| Crystal | Method | Remark | Interfacial work of separation [J/m2] |
|---|---|---|---|
| P6/mmm YGa2(10-11) on R-3m MgCN2(01-12) | r2SCAN+rVV10 | this method failed a lab check: work of separation | 0.561 |